Calculated properties

O₃ScY (space group P3m1) (at the lattice parameters of InScO₃) was studied in DFT-PBEsol, where its mean distance to the nearest neighbour equals 2.126 Å and its mean distance from the Y site to its 6 nearest neighbours equals 2.254 Å.